{"formula": "WCo2Ni", "sg": "I-4m2", "case": "neutral Co-on-W antisite, 36-atom cell, from the pure elements", "xc": "PET-OMat-S (machine-learned potential)", "defect formation energy [eV]": 0.67}
{"formula": "Au3In4", "sg": "No. 12", "case": "neutral Au vacancy defect (Vac_Au) (next to 1 Au and 7 In), in the gold-rich limit, using a cell of 28 atoms", "xc": "PET-MAD-S 1.6 (machine-learned potential)", "remark": "doubtful", "defect formation energy [eV]": 0.96}
{"formula": "TiRu2Al", "sg": "P4/mmm", "case": "neutral Ru vacancy, 32-atom cell, from the pure elements", "xc": "DFT (PBEsol)", "defect formation energy [eV]": 2.37}
{"formula": "Ti2Te3", "sg": "No. 148", "case": "neutral Ti vacancy defect (Vac_Ti) (6-fold site), in the tellurium-rich limit, using a cell of 30 atoms", "xc": "DFT (PBEsol)", "defect formation energy [eV]": -0.14}